First-principles data

According to PBEsol (partly with r²SCAN force constants) + T-matrix and Boltzmann transport, B$_{Se}$ in cubic zinc selenide (-1 charge state with 2 unpaired e⁻, excluding scattering by free carriers) (remark: the same calculation in r2SCAN missed its lab check on dopants that give free carriers; the defect's scattering is probably a little low; leaves out scattering by the defect's spin or reorientation; from a small supercell, whose images affect the defect strongly) has a threshold defect concentration (lowering the lattice thermal conductivity at 300 K by 10%) of 3e+19 cm⁻³ and a threshold defect concentration (lowering the lattice thermal conductivity at 300 K by 50%) of 4.2e+20 cm⁻³.

At the DFT (r2SCAN) level, a Ga atom (neighbours O at 1.84, 1.87, 1.88 and 1.88 Å; nearest metal Ga at 3.23 Å; 4.31 Å from the defect) at an O vacancy with one H 4.0 Å away (charge 0; as H on metal; the missing O was bonded to 2 In and 2 Ga; the metals nearest to the vacant site are In at 1.7 Å, Zn at 1.8 Å, Ga at 2.2 Å, Ga at 3.2 Å and Ga at 3.6 Å) in amorphous In-Ga-Zn oxide (In:Ga:Zn = 2:3:1) (remark: a learned potential made the glass; it may ionize in a larger cell; this form is never the stable one in HSE06) shows a net s spin on the atom (in its PAW sphere) of 0.006 electrons, a net p spin on the atom (in its PAW sphere) of 0.004 electrons and a net d spin on the atom (in its PAW sphere) of 0.001 electrons.

According to HSE06 ΔSCF on r²SCAN+rVV10 geometries, an F atom (bonded to Hf of the surface) of reacted hexafluorobutadiene (split into C4F5 (on Hf and O) and F (on Hf)) on bare monoclinic HfO2(-111) (coverage 0.76 per nm²) (remark: not checked against measurements; other products may be lower) has a core-level F 1s binding-energy shift (relative to F bonded to C in gaseous C4F6, F-C 1.35 Å) of -5.11 eV.

At the optB86b-vdW on r²SCAN geometries level, Na$_{Ta}$ in hexagonal tantalum nitride (space group P$\bar{6}$2m, No. 189) (lowest-energy inequivalent site, rich limits bounded by the elemental phases or spontaneous vacancy formation, competing compounds not considered) (remark: not checked against measurements; may not be converged with the cell's size) shows a solution energy (Ta-rich, Na from bulk Na) of 2.01 eV and a solution energy (N-rich, Na from bulk Na) of -0.67 eV.

According to DFT (r2SCAN), an As-vacancy defect close to the HfO$_2$-on-GaAs(001) interface (GaAs termination: Ga) (1.8 Å into the GaAs from interface 1, the upper cation-terminated (001) face of GaAs against HfO2, at a site bonded to 4 Ga, Fermi level at the VBM of GaAs, against grey As) (remark: one site in one model; includes a wider rearrangement of the stack; not converged with the cell's size; not checked against measurements) has a formation energy (charge -2) of 4.99 eV.

According to hybrid DFT (HSE06), the Sc$_{Zr}$–Cl$_{O}$ complex in m-zirconia (charge -1, spin 1/2, on the O site with 3 Zr at a mean 2.09 Å, about C1 symmetry, nucleus: Zr with 7 O at 2.05 to 2.30 Å, 3.29 Å from the atom with the most spin) (remark: hardly checked against measurements for such a metal; the orbital term is left out, and may be large; the isotropic part lacks core polarization) has an axial ⁹¹Zr hyperfine coupling b (A∥ = a + 2b) of -0.82 MHz.

According to PBEsol on HSE06 geometries, a vanadium-for-Si substitution in β-silicon nitride (charge -1, spin 1, about Cs symmetry, nucleus: N with 2 Si at 1.68 Å and 1 V at 1.88 Å, 1.88 Å from the atom with the most spin) has an isotropic ¹⁴N hyperfine coupling a of -3.91 MHz, an axial ¹⁴N hyperfine coupling b (A∥ = a + 2b) of 0.34 MHz, a quadrupole coupling eQVzz/h of ¹⁴N of 1.06 MHz and a net spin on the atom (in its Voronoi cell) of 0.010 electrons.

At the optB88-vdW//rev-vdW-DF2 level, RuF adsorbed on the Al/Ru-terminated RuAl(110) surface (remark: the same calculation in rev-vdW-DF2 missed its lab check) shows a formation energy (against Ru(s), HF(g) and H2(g)) of 0.31 eV.

At the r²SCAN+rVV10 level, one NH3 molecule in non-crystalline TiSi$_2$O$_6$ (static, min.-energy site, 1 cell, d(center–nearest atom) = 2.26 Å in pristine glass, min. contact d(H···O) = 1.79 Å) (remark: a learned potential made the glass; bonds of the glass change) shows a harmonic wavenumber of the guest with the glass held still (7th highest mode) of 740 cm-1, a harmonic wavenumber of the guest with the glass held still (8th highest mode) of 650 cm-1, a harmonic wavenumber of the guest with the glass held still (9th highest mode) of 420 cm-1, a harmonic wavenumber of the guest with the glass held still (10th highest mode) of 290 cm-1, a harmonic wavenumber of the guest with the glass held still (11th highest mode) of 240 cm-1 and a harmonic wavenumber of the guest with the glass held still (12th highest mode) of 140 cm-1.

At the r²SCAN with half a core hole level, a hydroxyl's O at interstitial H (charge +1) in InGaZnO$_4$ (amorphous, low density, 5.53 g/cm³) (remark: such values missed their lab check; a learned potential made the glass; some sites aren't minima in HSE06; some sites include a lasting rearrangement of the glass) shows a centroid of the O K-edge absorption (over 528 to 548 eV, with 1 eV broadening, calibrated to ZnO's measured peak, mean over the 4 sites where it's bonded to 1 In and 1 Ga) of 540.18 eV, a centroid of the O K-edge absorption (over 528 to 548 eV, with 1 eV broadening, calibrated to ZnO's measured peak, mean over the 3 sites where it's bonded to 1 In, 1 Ga and 1 Zn) of 540.27 eV, a shift of the onset of the O K-edge absorption (relative to the same atom without the defect, mean over 37 sites) of 2.02 eV, a shift of the onset of the O K-edge absorption (relative to the same atom without the defect, lowest of 37 sites) of 1.21 eV, a shift of the onset of the O K-edge absorption (relative to the same atom without the defect, highest of 37 sites) of 2.93 eV and a scatter (1σ) of the shift of the onset of the O K-edge absorption (over 37 sites) of 0.41 eV.

At the hybrid DFT (HSE06) level, In on Hf's site near the interface of amorphous HfO2 on amorphous InGa3Zn2O8 (1.4 Å into the amorphous HfO2 from interface 2, at a site bonded to 6 O) (remark: one site in one model) shows a net spin moment (charge state -1) of 0.00 μB, a length of the In atom's shortest bond, to O (charge state -1) of 2.108 Å and an intrinsic atomic orbital (IAO) charge of the In atom (charge state -1) of 1.17 e.

According to optB86b-vdW on r²SCAN geometries, Re impurity in cubic tungsten mononitride (space group Pm$\bar{3}$m, No. 221) (chemical-potential range limited by precipitation of the pure elements or by vacancies forming spontaneously, without other compounds as competing phases) (remark: not checked against measurements) has an equilibrium activation energy of diffusion as an interstitial, from its most stable site (W-rich) of 5.68 eV and an equilibrium activation energy of diffusion as an interstitial, from its most stable site (N-rich) of 6.76 eV.

According to r²SCAN+rVV10, the removal of one surface atom as H2O(g) on reconstructed α-cristobalite SiO$_2$(101) with NH$_2$, after adsorbing 2.5 HF per nm² (1.63 nm² supercell) (remark: not checked against measurements; an upper bound; the surface is metastable, as it has a lower form) has a removal energy (at the easiest site found, with any ligands taken from the surface) of 5.57 eV.

According to LAK on r²SCAN geometries, an O atom (bonded to 2 Ga and 1 Zn; 3.88 Å from the defect) at an O vacancy (charge 0; the missing O was bonded to 2 Ga and 1 Zn; nearest metals Ga at 1.4 Å, Ga at 1.5 Å, Zn at 2.1 Å, Zn at 3.1 Å and Ga at 3.1 Å) in amorphous Ga-Zn oxide (Ga:Zn = 2:1) (remark: such values missed their lab check; a learned potential made the glass) has a quadrupole coupling C_Q of ¹⁷O of 4.63 MHz.

At the ωB97M-V//ωB97X-D3(BJ) level, gaseous CrO(OH)(OiPr) (name: hydroxo(isopropoxo)oxochromium) (remark: not checked against measurements) shows an adiabatic electron affinity of 1.78 eV.

According to DFT (r2SCAN), an SnS-type monolayer of Sn$_2$STe (Sn and S above, Sn and Te below) (coherent polarization reversal at fixed lattice) (remark: not checked against measurements; the gap closes away from the polar form, so it's sensitive to the k-mesh) has a switching barrier of 258.76 meV per 4-atom cell.